DFT results

monolayer In2S3 in the α-In2Se3 structure, under -1% biaxial strain, relaxed from a polar initial structure, fourfold-coordinated metal at the bottom and sixfold-coordinated metal on top | r2SCAN+rVV10 (remark: not checked against measurements; another form is lower than the polar one) | valence band maximum relative to the vacuum above (at 0.22 of the way from Γ to M) -7.360 eV | conduction band minimum relative to the vacuum above (at Γ) -5.710 eV
3-layer stack of BN in Ab Bc Ab stacking, sites labeled bottom to top, uppercase for anions and lowercase for cations | r2SCAN+rVV10 (remark: not checked against measurements) | valence band maximum relative to the vacuum above (at K) -6.085 eV | share of the valence band maximum on layer 1 from the bottom 50 % | share of the valence band maximum on layer 2 from the bottom 0.00 % | share of the valence band maximum on layer 3 from the bottom 50 % | conduction band minimum relative to the vacuum above (at M) -1.108 eV | share of the conduction band minimum on layer 1 from the bottom 17 %